transition-state theory on rev-vdW-DF2//r²SCAN+rVV10 run on clean Ru(0001), reaction Hf(NMe2)4 → Hf(NMe2)3* + NMe2* (Hf(NMe2)4 = tetrakis(dimethylamido)hafnium) at a full inhibitor layer of 1,2,4-triazole (bound by triazole → C2H3N3*; 3.8 per nm²), less one molecule per cell,, 1.57 nm² cell, gas at 10 Pa (remark: not checked against measurements; from a constrained structure, not a true saddle; the inhibitors move aside, over an unknown barrier; the rate leaves out the wait in a deeper state, so may be far too fast; the top may be a constrained point on the way into the layer; with estimated vibrations) finished: Arrhenius activation energy of the surface reaction starting from the adsorbed state at 250 °C = 0.31 eV, log10(k/s⁻¹) from the adsorbed state at 250 °C = 9.0, common logarithm of the rate coefficient for the reverse process (per second) at 250 °C = 5.3, log10 of the gross forward rate per site in s⁻¹ at 250 °C, not corrected for the reverse reaction = 0.7
DD-PBE0 on HSE06 geometries run on cubic diamond (carbon), substitutional Ti atom (Ti_C), charge -1, spin 1/2, about D2d symmetry, nucleus: C with 4 C at 1.54 to 1.56 Å, 2.95 Å from the atom with the most spin, mean of 8 alike finished: ¹³C isotropic hyperfine parameter a_iso = 3.25 MHz, ¹³C anisotropic hyperfine parameter b (A∥ = a + 2b) = 0.65 MHz, Voronoi atomic spin population ρ = 0.004 electrons